At the PBEsol level, gallium on the tin site (site 2 of 2) in a sheet of HfSn2PtSe8 (1 in 6) shows a work function of 5.6 eV.